Task: estimate the SevenNet-l3i5 (machine-learned potential) result for Au2Ba3Br2O4Sr (space group No. 8).
Answer: ΔE_f -2.02 eV/atom

Q: What does r²SCAN give for MoN3Nb2 (space group No. 8)?
A: The crystallographic density D_x is 8.465 g/cm³, the mean nearest-neighbor separation is 2.201 Å, the unit-cell edge length a is 7.632 Å, the lattice constant b is 2.928 Å, the c-axis lattice parameter is 5.815 Å and the conventional-cell β is 102.2 deg.

Task: estimate the HSE06 result for AgPdTa (space group No. 40).
Answer: bulk modulus B_0 191 GPa

Task: estimate the PBEsol result for Cd4HgSTe4 (space group R3m) (remark: without LO-TO splitting).
Answer: highest phonon wavenumber at q = 0 (without LO–TO splitting) 263 cm⁻¹

Task: estimate the mBEEF result for AuCu2Sn (space group No. 119) (remark: doubtful: it includes the strain energy of another functional's geometry).
Answer: ΔE_f -0.05 eV/atom

Task: estimate the optB86b-vdW result for Cu2Te2S (space group C2/m) (-3% biaxial strain in the (001) plane).
Answer: D(E) averaged from about 0.2 eV below to about 0.2 eV above E_F 0.516 states/eV per atom

Q: What does SevenNet-0 (machine-learned potential) give for B4Ca2Ni2Rh3 (space group No. 69) (remark: without LO-TO splitting)?
A: The highest phonon wavenumber at q = 0 (without LO–TO splitting) is 610 cm⁻¹.

Task: estimate the PBEsol result for NiSi4Ti (space group No. 12).
Answer: cell volume per atom 14.4 Å^3/atom